{"compound": "CuZnF4", "space_group": "P21/c", "method": "r2SCAN", "total magnetic moment per atom [Bohr magnetons per atom]": 0.00}